Computed values

r²SCAN+U run on SnVF4 (space group Cmmm, orthorhombic) finished: magnetization = 0.37 T
r2SCAN meta-GGA run on MnFe3 (space group Pm-3n) finished: nearest-neighbour Fe–Fe distance = 2.30 angstrom, nearest-neighbour bond length d(Mn–Fe) = 2.57 angstrom